DFT results

triclinic Zn2CdSSe2 [P1] was studied in PBE+D3 (remark: doubtful: it includes the strain energy of another functional's geometry), where its alloy formation enthalpy from the R3 parent compounds Cd3SSe2 and Zn3SSe2 equals 2.982 meV per atom.